Within r2SCAN on HSE06 geometries, a Tc atom occupying a Ga lattice site in β-gallium sesquioxide (C2/m) (charge +1, spin 3/2, on the Ga site with 6 O at a mean 2.00 Å, about Cs symmetry, nucleus: Tc with 6 O at 1.97 to 2.05 Å, part of the defect and with the most spin) (remark: not checked against measurements) is found to have a ⁹⁹Tc quadrupole coupling χ = eQV_zz/h of -12.8 MHz.

A Tc atom occupying a Sn lattice site in rutile tin(IV) oxide (charge 0, spin 3/2, about D2h symmetry, nucleus: Tc with 6 O at 2.02 to 2.03 Å, part of the defect and with the most spin) was studied in DD-PBE0 on HSE06 geometries (remark: not checked against measurements), where its ⁹⁹Tc quadrupole coupling χ = eQV_zz/h equals -14.4 MHz.

Tc on Ti's site in rutile TiO2 (P42/mnm) (charge +1, spin 1, about C2 symmetry, nucleus: Tc with 6 O at 1.85 to 2.04 Å, part of the defect and with the most spin) was studied in DD-PBE0 on HSE06 geometries (remark: not checked against measurements), where its ⁹⁹Tc quadrupole coupling χ = eQV_zz/h equals 28.7 MHz.